- polar Pca2₁ HfO2 with cation-site fractions of 6.25% Si and 6.25% Sn, no applied stress, one SQS realization with cell contents Hf28Si2Sn2O64: r2SCAN meta-GGA (remark: not checked against measurements; the polar phase is strongly distorted) unit-cell dimension a 5.354 angstrom, b-axis lattice parameter 4.990 angstrom, lattice constant c 5.055 angstrom
- Ca-doped layered hexagonal ZnO (25% of cation sites, layers held flat), epitaxially strained to the (0001) plane of the wurtzite phase at +2% biaxial strain, single Zn36Ca12O48 SQS: DFT-LDA (remark: not checked against measurements) unit-cell dimension a 3.390 angstrom, lattice constant c 4.671 angstrom
- perovskite CaTiO3 with 1 Pb for Ca in 8 formula units, stress-free, space group Pm, pseudocubic axes a ≤ b ≤ c: DFT (PBEsol) (remark: not checked against measurements) length of lattice vector a 3.812 angstrom, unit cell parameter b 3.825 angstrom, lattice parameter c 3.832 angstrom, volume per formula unit 55.88 Å^3
- zinc blende GaN with Mg on 4.17% of the cation sites and Ta on 2.08% of the cation sites, stress-free, one quasi-random Ga45Mg2TaN48 cell: r²SCAN+rVV10 (remark: not checked against measurements) unit-cell dimension a 4.506 angstrom
- BaTiO3 perovskite with 1 W on Ti sites and 1 barium vacancy per 8 f.u., minimum-energy configuration among those sampled, fully optimized, R3m symmetry, a ≤ b ≤ c in pseudocubic notation: DFT (PBEsol) (remark: not checked against measurements) length of lattice vector a 3.979 angstrom, unit cell parameter b 3.979 angstrom, lattice parameter c 3.979 angstrom, volume per formula unit 62.98 Å^3, average inter-octahedral bond angle at the shared anions 173.1 °, maximum lattice angle deviation from 90° 0.1 °
- In/Gd co-doped rocksalt AlN with 16.7% In and 16.7% Gd on the cation sites, no applied stress, one SQS realization with cell contents Al32In8Gd8N48: r2SCAN meta-GGA (remark: not checked against measurements) unit-cell dimension a 4.405 angstrom
- polar orthorhombic (Pca21) Hf0.5Zr0.5O2 with La on 3.12% of the cation sites and H on 1.56% of the anion sites, stress-free, one quasi-random Zr16Hf15LaO63H cell: DFT (PBEsol) (remark: not checked against measurements) unit-cell dimension a 5.253 angstrom, b-axis lattice parameter 5.052 angstrom, lattice constant c 5.075 angstrom
- Zn-doped layered hexagonal BeO (4.17% of cation sites, layers held flat), no applied stress, one SQS realization with cell contents Be46Zn2O48: r2SCAN meta-GGA (remark: not checked against measurements) unit-cell dimension a 2.707 angstrom, lattice constant c 5.379 angstrom